Ca2Mg4AsBi3 in Cm, #8 | MACE-MPA-0 (machine-learned potential) | volume per atom 28.9 A^3/atom
Pb2TiSnO6 in Pmm2, #25 | MACE-MPA-0 (machine-learned potential) | volume per atom 13.7 A^3/atom
NbMoSe3S in P3m1, #156, (0001) in-plane biaxial strain of +1.5% | DFT (LDA) (remark: doubtful: it includes the strain energy of another functional's geometry) | strain energy per atom 14.09 meV/atom
ordered MoS1.25Se0.75 in Cm, #8 | HSE06@PBE | calculated band gap 1.15 eV